Compound; Symmetry; Theory; Distance to the next valence band [eV]
RbH2PO2; Pnma; r2SCAN; 0.00
RbKAs2S4; C2; r2SCAN+rVV10; 0.22
Hf15SiO32; P1; r2SCAN; 0.03
C13H11BrO5; P-1, triclinic; r2SCAN+rVV10; 0.01
AgAs2O8Ta; P-3m1, trigonal; r2SCAN; 0.00
F6H8N2Sn; P-3m1, trigonal; r2SCAN+rVV10; 0.00
MgTe4Zn3; I-42m, tetragonal; r2SCAN+rVV10; 0.00
CaBi2Se4; Cmcm; r2SCAN+rVV10; 0.04
CsTlPdCl4; Pmmm; r2SCAN+rVV10; 0.11
O11Pb2Se2V2; P-1, triclinic; r2SCAN; 0.01
H2RbSbZn2; Cmcm, orthorhombic; r2SCAN; 0.11
C13H9Cl2N5OS2; P-1; r2SCAN+rVV10; 0.14
C5H4Br2S4; P21/c, monoclinic; r2SCAN+rVV10; 0.00
LaOSe; Cmce, orthorhombic; r2SCAN; 1.82
C15H14BrMnN2O3S; P-1, triclinic; r2SCAN+rVV10; 0.03
CrMg2N4Zn; I-42m, tetragonal; r2SCAN; 0.18
C9H15NO7S; P1, triclinic; r2SCAN+rVV10; 0.44
Br6Cs2ErLi; R-3m, rhombohedral; r2SCAN+rVV10; 0.00
Cd3Li2P6Sr4; Cmcm, orthorhombic; r2SCAN; 0.00
In2S4Sr; Cccm, orthorhombic; r2SCAN+rVV10; 0.00
InNbO4; C2/m, monoclinic; r2SCAN; 0.05
Sn3(PO4)2; C2/c; r2SCAN; 0.00
Pd3Se2S; P42/mbc; r2SCAN; 0.00
C17H18O4S; P21, monoclinic; r2SCAN+rVV10; 0.00